First-principles data

Compound	Theory	Remark	Result
Ag(111)–SrF2(111) interface	r2SCAN+rVV10	this method failed a lab check: a work of adhesion's change between two substrates	work of separation 0.430 J/m²; work of adhesion (at most twice the metal's surface energy) 0.428 J/m²; contact angle 131 degrees
Sn(100)–MoN-terminated MoN(11−20) interface	r2SCAN+rVV10	-	work of separation 2.20 J/m²; work of adhesion (at most twice the metal's surface energy) 1.19 J/m²; contact angle 0 degrees; spacing 2.05 Å